Simulation summary

InGaZnO4 in a low-density amorphous state at 5.53 g/cm³, O atom (bonded to 2 In and 1 Ga at 1.79 to 2.10 Å), undefected host, quenched structure no. 1
functional: r²SCAN
remark: such values missed their lab check; a learned potential made the glass
C_Q(¹⁷O): 4.54 MHz
electric-field-gradient (EFG) asymmetry η: 0.62